Task: estimate the r2SCAN+rVV10 result for PoSZr (Pnma, No. 62).
Answer: E_f -1.3 eV atom⁻¹